DFT results

According to r2SCAN+rVV10, SnMoS4 [Cm] has a lowest optical phonon frequency at Γ (imaginary shown as negative) of 55.01 cm⁻¹.